DFT results

At the scalar-relativistic Hartree-Fock level, an isolated neutral Mg–V atom pair (lowest state found, referenced to the free atoms) (remark: not checked against measurements) shows an interaction energy at a separation of 0.45 Å of 825.7 eV, an interaction energy at a separation of 0.5 Å of 603.9 eV, an interaction energy at a separation of 0.6 Å of 349.9 eV, an interaction energy at a separation of 0.7 Å of 223.7 eV, an interaction energy at a separation of 0.8 Å of 153.1 eV and an interaction energy at a separation of 0.9 Å of 102.5 eV. According to r2SCAN ΔSCF on r2SCAN+rVV10 geometries, a Cl atom (bonded to Al; accepting 2 H bonds from O) of intact adsorbed AlMe2Cl on amorphous Al2O3 with 7.2 OH per nm² (coverage 0.90 per nm²) (remark: not checked against measurements; one small patch, and a learned potential made the glass; the surface is metastable, as it has a lower form; a bond of the surface opens) has a core-level Cl 2p3/2 binding-energy shift (relative to Cl bonded to Al in gaseous AlMe2Cl) of -1.37 eV, an initial-state part of the Cl 2p3/2 shift (relative to Cl bonded to Al in gaseous AlMe2Cl) of -0.24 eV and a final-state (screening) part of the Cl 2p3/2 shift (relative to Cl bonded to Al in gaseous AlMe2Cl) of -1.13 eV. At the r2SCAN+rVV10 level, the reaction AlMe3 → AlMe2* + Me* (dissociative adsorption) on pristine Cu(111) surface (surface cell area 0.88 nm²) (remark: this method missed its lab check on barriers) shows an energy barrier measured from the adsorbed state of 0.17 eV, a relative energy of the transition state (zero = separated reactants) of -0.93 eV, a reverse barrier of 0.19 eV and an overall kinetic barrier (largest cumulative energy climb between any state and a later one) of 0.17 eV. At the transition-state theory on r2SCAN+rVV10 level, the reaction Mo(PhEt)2 → Mo(PhEt)* + PhEt* (Mo(PhEt)2 = bis(ethylbenzene)molybdenum) on pristine Pt(111) (1.07 nm² slab cell, gas phase at 10 Pa) (remark: this method missed its lab check on sticking probabilities; crowded by its periodic images; from a constrained structure, not a true saddle; its electronic state is in doubt; the adsorbed molecule has a nearly broken bond; with estimated vibrations) shows an Arrhenius activation energy for reaction from the adsorbed state (250 °C) of 0.98 eV, a lg(A/s⁻¹) for the forward reaction of the adsorbed reactant, T = 250 °C of 15.4 and a log10(k/s⁻¹) from the adsorbed state at 250 °C of 6.0. At the B2GP-PLYP-D3(BJ)//ωB97X-D3(BJ) level, the gas-phase ion-pair formation e⁻ + HfCl2(OMe)2 → HfCl2(OMe)⁺ + OCH3⁻ + e⁻ (remark: not checked against measurements) shows a thermochemical threshold Eth(0 K) of 10.93 eV. At the r2SCAN+rVV10 level, a w-AlN(0001) capacitor (Pd(110) electrodes, shorted, V = 0) (single-domain slab with 8 cation planes, fcc palladium strained to fit it, atomically abrupt interfaces, plane 1 at the tail end of the polarization vector) (remark: not checked against measurements) shows a layer-resolved density of states at EF for cation layer 1 of 0.0082 per eV per cation, a layer-resolved density of states at EF for cation layer 2 of 0.0022 per eV per cation, a layer-resolved density of states at EF for cation layer 3 of 0.00024 per eV per cation, a layer-resolved density of states at EF for cation layer 4 of 5.5e-05 per eV per cation, a layer-resolved density of states at EF for cation layer 5 of 0.00015 per eV per cation and a layer-resolved density of states at EF for cation layer 6 of 0.00099 per eV per cation. According to HISS, a regular arsenic-arsenic bond near the interface of Al₂O₃ with the arsenic-terminated (001) face of In₀.₅Ga₀.₅As (1.2 Å into the In0.5Ga0.5As from interface 2, the lower As-terminated (001) face of In0.5Ga0.5As against Al2O3, total charge 0, reaction: As-As + H2O → As-OH + H-As) (remark: one path at one site in one model; an end point may not be fully relaxed; the path dips below its start; not checked against measurements) has an energy of the initial state with respect to the neutral site plus free H₂O of -0.04 eV. At the RPBE + a wind-force scattering model level, the migration of a lattice Ti atom into a neighboring V_Ti site in titanium disilicide (TiSi₂) [Cmcm, orthorhombic] (d = 3.57 Å, Δ(x, y, z) = (0, 0, 1) in fractional coordinates) (remark: the same calculation in r2SCAN missed its lab check; its sign is often wrong in transition metals) shows an electron-wind coefficient K = Z*_wind ρ for current along the jump (negative for a push along the electron flow) of -392 μΩ-cm. At the r2SCAN+rVV10 level, the reaction Si-OH + HF → Si-F + H2O of one molecule with one Si-OH bond in SiO₂ (amorphous, Si:OH = 6:1, model formula Si₃₆O₇₅H₆) (at one 1.62 Å bond selected for a low transition-state energy, attacked Si coordinated by 4 O, leaving O by 1 H and 1 Si, Si–O–H angle 122°) (remark: not checked against measurements; the glass is a bond-switching model; counted from a lower form of the glass) shows an energy of the pre-reaction complex relative to the gas-phase molecule and the bare glass of -0.54 eV. According to optB88-vdW//rev-vdW-DF2, AlH3(N(CH3)3) adsorbed on Al/Sc-terminated Al3Sc(111) precovered with 16.4 Al per nm² (1.16 nm² cell) (remark: the same calculation in rev-vdW-DF2 missed its lab check on clean surfaces; the surface itself rearranges) has an adsorption energy E_ads (negative = bound) of -1.31 eV. At the LAK + defect scattering theory level, Oᵢ in Al3 Ir1 [P6₃/mmc, hexagonal] (remark: not checked against measurements; the lattice has imaginary phonons in one or more functionals) shows an isotropic average of the dilute-limit defect resistivity per at.% of 18.0 μΩ cm per at.%. According to rev-vdW-DF2, Ir(C2H4)2Cp adsorbed on Ir(111) (remark: this method missed its lab check) has a formation energy (against Ir(C2H4)2Cp(g)) of -1.07 eV and a ΔEf (vs. Ir(s), CH₄(g), H₂(g)) of 9.72 eV. According to HSE06 ΔSCF on r2SCAN+rVV10 geometries, an O atom (bonded to C and Si; one of 3 alike) of intact adsorbed Si(OEt)4 on clean Si(100)-p(2×2) with buckled dimers (at a coverage of 0.85/nm²) (remark: not checked against measurements; at best metastable, as a reacted form is lower) has an O 1s binding energy minus that of O attached to C and Si in gas-phase Si(OC2H5)4 of 0.51 eV. According to r2SCAN+rVV10, the reaction Si3H8(g) + H* → SiH3* + Si2H6(g) (exchange with a surface group; the molecule's Si atom gives one of its own H atoms to the leaving group, and takes the surface's) at a surface Si atom on H-covered Si0.5Ge0.5(001)-2×1, strained to the lattice of Si (−2.0%) (2.36 nm² cell) (remark: one random arrangement of the alloy) has a Si-Si internuclear distance across the new bond in the optimized product structure of 2.33 Å and a product-state bond length of the newly formed Si–H bond of 1.49 Å. According to r2SCAN+rVV10, a C atom (in a molecule with no bond to the surface; bonded to 2 O and C) of intact adsorbed tBuCOOH on OH-terminated α-cristobalite SiO₂(101) bearing 4.9 single Si–OH groups per square nanometer (at a coverage of 0.61/nm²) has a smallest bonded C–O distance of 1.23 Å, a longest C–O bond length of 1.31 Å, a bond distance R(C–C) of 1.52 Å and a height relative to the topmost heavy atom of the surface before adsorption of 1.7 Å. At the HSE06 ΔSCF on r2SCAN+rVV10 geometries level, a surface Al atom (bonded to 3 N, and to O of the adsorbate; 0.1 Å below the adsorbate-free surface's top heavy atom) beside intact adsorbed EtOH on bare AlN(10-10) (coverage 1.08 per nm²) (remark: its lab check passed, but had no case like this; at best metastable, as a reacted form is lower) shows a XPS chemical shift of Al 2p3/2 from the substrate component of 0.66 eV.